DFT results

## Ni2ZrO4 [Fd-3m]
r2SCAN+U results
shear modulus: 52 GPa
E: 142 GPa

## CsCuGd<sub>2</sub>Te<sub>4</sub> [C2/m, no. 12]
r²SCAN results
shear modulus: 17 GPa
E: 43 GPa

## O<sub>5</sub>Ru<sub>2</sub> [C2/c, no. 15]
r2SCAN+DMFT at 600 K, paramagnetic results
m*/m<sub>band</sub> (DMFT): 1.29
energy gap from paramagnetic DMFT: 0.0 eV

## calcite-type aluminum orthoborate
HSE results
calculated bandgap energy: 7.95 eV

## AlBiMg<sub>14</sub> [P-6m2, no. 187]
r²SCAN results
shear modulus: 18 GPa
E: 48.2 GPa

## ilmenite-type O<sub>3</sub>SnTi, light: lamp, lifetime: 1, gap: G0W0, bands: semilocal
AMSET (on r2SCAN's bands) results
electron mobility μ<sub>n</sub> in the solar cell: 21.8 cm²/Vs
hole mobility (μ<sub>h</sub>) of the cell's absorber: 146.4 cm²/Vs

## η-manganese(II) nitride(1 1 0) surface [I4/mmm, no. 139]
r²SCAN results
workfunction: 3.54 eV

## CaAg2SnS4 [I-42m]
G₀W₀@r2SCAN (with r2SCAN's spin-orbit coupling added) results
lowest direct bandgap relative to the fundamental bandgap (one-shot GW with spin-orbit interaction): 0.00 eV

## CdZnMnTe3 [Imm2]
HSE results
formation enthalpy: -0.64 eV atom⁻¹

## B<sub>2</sub>C<sub>2</sub>Mo<sub>3</sub>Zr(1 1 0) surface [Amm2, no. 38]
r²SCAN results
E<sub>surf</sub>: 2.02 J m-2

## Ba<sub>11</sub>Cd<sub>6</sub>Sb<sub>12</sub> [C2/m, no. 12]
r2SCAN+rVV10 results
average volume per atom: 36.1 Å3/atom

## KNiS<sub>3</sub>Ti [P2<sub>1</sub>/m, no. 11]
r²SCAN results
formation enthalpy: -1.31 eV atom⁻¹